Computed values

When a film, in (010) orientation, of BaScGeSi (thickness ≈ 8 Å, indices referred to the ordered cell, Sn substituted for the outermost Ge) is calculated with DFT (PBE), the vacuum work function is 3.11 eV.